B20-type manganese monogermanide, (001)-oriented surface, 7.1 Å thick film
functional: DFT (PBE)
average DOS within approximately ±0.2 eV of the Fermi level: 0.710 states/eV per atom
spin polarization ratio near the Fermi energy: -4.38 %
highest spin moment of any atom: 3.005 μ_B

ordered In1.5Ga0.5S3 (R3)
functional: DFT (r2SCAN)
remark: doubtful: it includes the strain energy of another functional's geometry
formation enthalpy: -0.73 eV/atom

PdNiSi2 (Pmn21)
functional: SevenNet-0 (machine-learned potential)
remark: doubtful: it relaxed to a cell whose proportions differ from the given one's by over 8%
bulk modulus: 150 GPa

zinc oxide (ZnO), slab model of the (10-10) surface, ≈14 Å thick, Zn → Ni substitution at the outermost Zn sites
functional: DFT (r2SCAN)
highest spin moment of any atom: 1.517 μ_B